Compound  Symmetry  Method  Density [g/cc]  Signed distance to the hull of all other phases (positive above) [meV/atom]  Cohesive energy [eV/atom]  Total DOS at the Fermi energy [per eV per atom]
tetragonal TiPd₂Cu  I4/mmm  DFT-r2SCAN  9.57  -30  4.73  0.46
tetragonal Be₁₅Ge₁₆SbP₃₂  P4̄  DFT-r2SCAN  3.50  54  3.86  0.09